{"compound": "TiCuAl2", "space_group": "P4/mmm", "method": "PET-OMAD-S (machine-learned potential)", "K_0 [GPa]": 114}
{"compound": "Al2TaAsO8", "space_group": "Cmmm", "method": "HSE06 hybrid DFT", "K_0 [GPa]": 239}
{"compound": "SrCa2Cd3O6", "space_group": "C2/m, #12", "method": "GGA-PBEsol", "K_0 [GPa]": 121}
{"compound": "Al5P4Sb", "space_group": "Imm2, #44", "method": "GGA-PBEsol", "K_0 [GPa]": 78}
{"compound": "Li2AlRhO4", "space_group": "P2/m, #10", "method": "GGA-PBEsol", "K_0 [GPa]": 140}
{"compound": "MgZnCd2Te4", "space_group": "Cm, #8", "method": "GGA-PBEsol", "K_0 [GPa]": 42}
{"compound": "In2Ga2SSe3", "space_group": "Cm, #8", "method": "rVV10", "K_0 [GPa]": 30}
{"compound": "Al4PAs2Sb", "space_group": "P-4m2, #115", "method": "PET-OMat-S (machine-learned potential)", "K_0 [GPa]": 65}
{"compound": "Pd2Cu2Zn", "space_group": "I4/mmm", "method": "HSE06 hybrid DFT", "K_0 [GPa]": 143}
{"compound": "LiBaAs", "space_group": "P63/mmc, #194", "method": "GGA-PBEsol", "K_0 [GPa]": 39}
{"compound": "IrCuAl2", "space_group": "P63mc, #186", "method": "GGA-PBEsol", "K_0 [GPa]": 159}
{"compound": "W5Nb3", "space_group": "P-4m2", "method": "GGA-PBEsol", "K_0 [GPa]": 257}
{"compound": "TaW2Ge6", "space_group": "C222", "method": "PET-OMat-S (machine-learned potential)", "K_0 [GPa]": 159}
{"compound": "Ti2FeIr2NiAl2", "space_group": "P-4m2, #115", "method": "GGA-PBEsol", "K_0 [GPa]": 222}
{"compound": "K3Ag3P2", "space_group": "R-3m", "method": "MACE-MPA-0 (machine-learned potential)", "K_0 [GPa]": 24}
{"compound": "Zr3HfCu2", "space_group": "P4/mmm, #123", "method": "PET-OMat-S (machine-learned potential)", "K_0 [GPa]": 105}
{"compound": "TiNb3Ru", "space_group": "R3m, #160", "method": "PET-OMat-S (machine-learned potential)", "K_0 [GPa]": 178}
{"compound": "LiLuPdSn", "space_group": "F-43m", "method": "SG4", "K_0 [GPa]": 97}
{"compound": "Cr2Rh", "space_group": "Fd-3m, #227", "method": "r2SCAN meta-GGA", "K_0 [GPa]": 277}
{"compound": "La2RhAu", "space_group": "R3m, #160", "method": "PET-MAD-S 1.6 (machine-learned potential)", "K_0 [GPa]": 60}
{"compound": "CaScSe2", "space_group": "P4/mmm, #123", "method": "GGA-PBEsol", "K_0 [GPa]": 69}
{"compound": "SrLaAuGa", "space_group": "F-43m, #216", "method": "PET-OMat-S (machine-learned potential)", "K_0 [GPa]": 48}
{"compound": "Al5PAs4", "space_group": "I-4m2, #119", "method": "GFN1-xTB (tight binding)", "K_0 [GPa]": 68}
{"compound": "CdBi2HfO6", "space_group": "R3", "method": "SevenNet-0 (machine-learned potential)", "K_0 [GPa]": 84}